GaHfSbO₆ [P2₁/c] by r2SCAN+rVV10 → density 7.83 g/cm³
KSrTiRuO6 [F-43m] by r2SCAN+U → energy of formation -2.5 eV per atom
(021)-oriented Co₂TiSi surface [Pnma] by r²SCAN → surface energy 2.1 J/m²
Nb3Mo2C [P4132] by r²SCAN → volume 15 Å³ per atom